{"compound": "Br elimination from adsorbed SiBrCl3 to adsorbed SiCl3 on Si-terminated ZrSi2(021) (lattice axes c < a < b)", "method": "harmonic transition-state theory on optB88-vdW//rev-vdW-DF2", "remark": "the same calculation in rev-vdW-DF2 missed its lab check on barriers; DFT didn't follow the whole path", "log10 kf(200 °C) in s⁻¹": 9.7, "log10 kf(300 °C) in s⁻¹": 10.2, "log10 kf(400 °C) in s⁻¹": 10.5, "log10 of the reverse reaction rate per site in s⁻¹ at unit coverages and 300 °C": -5.1, "reactive sticking coefficient at 300 °C (log10)": -2.3}
{"compound": "slab of Si(110) whose top-layer atoms are each capped with one H", "system": "etch step H2O2(g) → H2O (near the surface, with no covalent bond to it) + O (on the site's own Si and its neighbour Si), with the surface's Si-Si parted (the first reaction of H2O2 near the Si-Si back bond of (*Si)(*SiH)SiF2; once the site has reacted with 1 HF), simulation cell of 1.25 nm²", "method": "r2SCAN+rVV10", "TS bond distance of the O–O bond cleaved in the reaction [Å]": 1.64, "ν_imag(TS) (lower bound) [cm-1]": 303}
{"compound": "reaction Ir(C2H4)2(Cp)* + O* → Ir(C2H4)2* + cyclo[CH(O)CHCHCHCH]* on Ir(111) precovered with 5.0 O per nm²", "system": "in-plane cell area 1.61 nm²", "method": "rev-vdW-DF2", "remark": "this method missed its lab check on clean surfaces' barriers; the path may rise further; only an estimate, as no saddle converged", "ΔE‡ from the separately adsorbed reactants [eV]": 1.51}
{"compound": "reaction Rh(CH2CHCHCH2)(Cp)* → Rh(CH2CHCHCH)(Cp)* + H* on Rh(111)", "method": "rev-vdW-DF2", "remark": "this method missed its lab check; an adsorbate's ring lies on the surface, and has nearly left its metal; DFT didn't follow the whole path", "activation energy (Ea) relative to the adsorbed reactant state [eV]": 0.63}
{"compound": "OH on S's site in free-standing monolayer MoSSe (Janus 2H)", "method": "dielectric-dependent range-separated hybrid r2SCAN", "remark": "such values missed their lab check", "E(+/0) - E_VBM [eV]": 1.70, "E_CBM - E(+/0) [eV]": 0.90, "(+1/0) charge transition level relative to the vacuum level [eV]": -4.64}
{"compound": "an antiparallel bilayer of H-WTe2 on SnS2 in AbC AcA stacking", "system": "sites lettered from the bottom, anions in capitals, strained to a common lattice", "method": "rev-vdW-DF2", "remark": "not checked against measurements; rough, as the gap is nearly or fully closed", "potential step (top vacuum minus bottom vacuum) [mV]": 344.4, "rigid-layer shear mode frequency [cm-1]": 19.9, "rigid-layer LBM frequency [cm-1]": 30.1}
{"compound": "reaction SiCl* → Cl* + Si* on Ni-terminated δ-Ni2Si(100) (axes b < a < c) precovered with 3.8 SiCl per nm²", "system": "in-plane cell area 1.05 nm²", "method": "optB88-vdW//rev-vdW-DF2", "remark": "the same calculation in rev-vdW-DF2 missed its lab check on clean surfaces' barriers; the clean surface's value is doubtful", "ΔETS relative to the clean surface (gas-phase reference for both) [eV]": 0.11}
{"compound": "Ge–N bond-breaking reaction of GeF3-NH2 (a cluster representing an oxidized germanium nitride surface) with F⁻ in water", "system": "plus 3 explicit H2O, etchant conc. 1 M, proceeding associatively", "method": "r2SCAN-D4/SMD//B3LYP-D4", "remark": "this method missed its lab check; no saddle was found, so a constrained structure stands in for it", "activation free energy from the separated reactants to the first transition state (Ge–O bond formation) at 25 °C [kJ/mol]": 23.6}
{"compound": "otherwise adsorbate-free GaP(110)", "system": "reaction H* + H* → H2(g) (recombinative desorption) at two top atoms that face each other across a trough (Ga-H and P-H), in-plane supercell area of 1.25 nm²", "method": "r2SCAN+rVV10", "remark": "this method missed its lab check on barriers; a state may be no true minimum", "E(TS) − E(adsorbed products) [eV]": 0.75}
{"compound": "zinc-blende InP", "space_group": "F-43m", "system": "Cd on In's site next to P on In's site, charge +1, atom: P with 4 P at 2.21 to 2.25 Å, part of the defect", "method": "HSE06 ΔSCF on r2SCAN geometries", "remark": "such values missed their lab check, which had only other elements; one k-point can split like atoms by about 0.3 eV", "P 2p binding energy shift with respect to the pristine bulk [eV]": 3.55}
{"compound": "fluorinated α-Al2O3(0001), with 15.3 F per nm²", "system": "ligand transfer F* + SnCl4 → Cl* + SnFCl3, which hands Cl to a top Al atom (originally bonded to 3 O and 3 F), 1.37 nm² cell", "method": "r2SCAN+rVV10", "remark": "a surface atom is also pulled from its site; the product has a lower form", "new Cl–Al bond length in the product [Å]": 2.05}
{"compound": "AlN", "system": "Zr-Mg pair (ZrAl–MgAl), charge -1, spin 1/2, about Cs symmetry, nucleus: Al with 4 N at 1.87 to 1.88 Å, 2.96 Å from the atom with the most spin, mean of 2 alike", "method": "DFT-HSE06", "remark": "the isotropic part lacks core polarization", "²⁷Al Fermi contact coupling A_iso [MHz]": 15.9, "²⁷Al dipolar hyperfine coupling b (A∥ = a_iso + 2b) [MHz]": 0.49}